r²SCAN on HSE06 geometries predicts that a pair made of In substituting for Hf and interstitial Li in m-HfO2 (charge -1, spin 1/2, about C1 symmetry, nucleus: Hf with 7 O at 2.04 to 2.24 Å, 3.6 Å from the atom with the most spin) (remark: this charge is never the stable one) has a Voronoi spin population of the atom of 0.011 electrons.